DFT results

1. trigonal Cs6OTe2 (P-3), Sb(Te), 1 out of 6: r2SCAN lattice parameter a 8.285 Å, lattice parameter c 6.591 Å, average of the 12 shortest interatomic distances from the doping site 4.111 Å, volume change per atom 0.681 %
2. corundum-type V2O3 (11-20) surface, 7.2 Å thick film: PET-OMat-S (machine-learned potential) surface energy γ 1.40 J m-2
3. Cs2AuBi (Cmcm), neutral Cs interstitial, 32-atom cell, from the pure elements: SevenNet-0 (machine-learned potential) formation energy E_f 0.29 eV
4. tetragonal PdGa4Al (I4/mcm), neutral Ga(Al), 24 atoms per supercell: PBEsol (remark: doubtful) DOS within ~0.4 eV of E_F 0.270 states/eV per atom